DFT results

r2SCAN ΔSCF on HSE06 geometries gives an O atom (bonded to 3 Al at 1.80 to 1.82 Å; 2.4 Å from the defect's centre; 3.9 Å into the amorphous Al2O3 from the other interface) at an O vacancy (charge 0; 5.1 Å into the amorphous Al2O3 from the interface) in a stack of amorphous HfO2 on amorphous Al2O3 (remark: atoms' shifts narrowly missed their lab check; one small model of the interface) an EB − ⟨EB⟩ for O 1s (average taken inside the amorphous Al2O3 without the defect) of -0.01 eV.
r2SCAN ΔSCF gives an O atom (neighbours Zn at 2.02 Å (which has 5 O), Zn at 2.05 Å (5 O), In at 2.23 Å (5 O), In at 2.31 Å (6 O); 2.51 Å from the defect) at an O vacancy with one H 2.0 Å away (charge -1; as H on metal; the missing O was bonded to 3 In and 1 Zn; the metals nearest to the vacant site are Zn at 1.5 Å, In at 2.0 Å, In at 2.3 Å, In at 2.8 Å and In at 3.0 Å) in amorphous indium zinc oxide with an atomic In:Zn ratio of 1:1 (remark: not checked against measurements; a learned potential made the glass; it may ionize in a larger cell; metals trap two of the electrons, and in HSE06 such forms are almost never as stable as charge +1; without the cell's charged background, about 0.2 eV higher per unit of positive charge) a XPS chemical shift ΔEb of the O 1s level relative to its mean in the defect-free film of -1.07 eV.
HSE06 ΔSCF on r2SCAN geometries gives an O atom (neighbours Zn at 1.91 Å (which has 4 O), Zn at 1.93 Å (4 O), In at 2.02 Å (5 O)) in amorphous indium zinc oxide with an atomic In:Zn ratio of 1:5 (quenched structure 6, no defects) (remark: not checked against measurements; a learned potential made the glass) a XPS chemical shift ΔEb of the O 1s level relative to its mean in the defect-free film of -0.59 eV.
LAK ΔSCF on r2SCAN geometries predicts that an O atom (of a hydroxyl; neighbours Zn at 2.07 Å (which has 4 O), In at 2.13 Å (6 O), In at 2.19 Å (5 O); H at 0.998 Å; 1.0 Å from the defect) at interstitial H (charge +1; as a hydroxyl; nearest metals Zn at 2.4 Å, Zn at 2.4 Å, In at 2.5 Å, In at 2.6 Å and Ga at 2.7 Å) in amorphous In-Ga-Zn-O (In:Ga:Zn = 2:1:2) (remark: a learned potential made the glass; without the cell's charged background, about 0.2 eV higher per unit of positive charge) has a XPS chemical shift ΔEb of the O 1s level relative to its mean in the defect-free film of 1.76 eV.
PBEsol ΔSCF on HSE06 geometries gives an O atom (bonded to 1 Zn at 1.90 Å, 1 Mg at 1.96 Å and 1 In at 2.07 Å; bonded to the added Mg; 2.1 Å into the amorphous InGaZnO4 from the interface) at Mg on Ga's site with added H (charge 0; 3.3 Å into the amorphous InGaZnO4 from the interface) in a stack of SiO2 on InGaZnO4 (both amorphous, model 2) (remark: atoms' shifts narrowly missed their lab check; one small model of the interface) an EB − ⟨EB⟩ for O 1s (average taken inside the amorphous InGaZnO4 without the defect) of -0.53 eV, an initial-state O 1s CLS vs. the mean line of the defect-free a-InGaZnO4 interior of -0.72 eV and a core-hole screening part of the oxygen 1s XPS peak shift from the mean position inside the defect-free amorphous InGaZnO4 layer of 0.19 eV.
r2SCAN ΔSCF predicts that Zn(Cu)-Vac(Cu) in cuprite (Cu2O) (charge 0, atom: O with 3 Cu at 1.86 to 1.87 Å and 1 Zn at 2.02 Å, 1.6 Å from the defect) (remark: such values missed their lab check) has an O 1s core-level shift relative to the perfect crystal of -0.32 eV, an initial-state contribution to the O 1s core-level shift relative to the perfect crystal of -0.26 eV and a final-state relaxation contribution to the O 1s BE shift from the perfect-lattice value of -0.06 eV.
HSE06 ΔSCF on r2SCAN geometries predicts that Be(Ga)-Li(i) in beta-Ga2O3 in C2/m, monoclinic (charge 0, on the Ga site with 4 O at 1.84 to 1.87 Å, atom: O with 1 Be at 1.59 Å, 1 Li at 1.79 Å and 2 Ga at 1.97 Å, 1.6 Å from the defect) (remark: such values missed their lab check) has an oxygen 1s core-electron binding energy minus its value at the same site in the defect-free lattice of 0.19 eV and an O 1s core-level shift with respect to the site-averaged pristine bulk value of -0.04 eV.
HSE06 ΔSCF predicts that an O atom (bonded to 1 H at 0.96 Å, 1 Si at 1.67 Å and 1 Hf at 2.43 Å; bonded to the added H; 1.0 Å into the amorphous SiO2 from the interface) at interstitial H (charge +1; 1.3 Å into the amorphous SiO2 from the interface) in a stack of interface model of monoclinic HfO2(001) on a-SiO2 (remark: atoms' shifts narrowly missed their lab check; one small model of the interface) has an O 1s core-level shift (CLS) referenced to the same atom in the defect-free cell of 3.38 eV.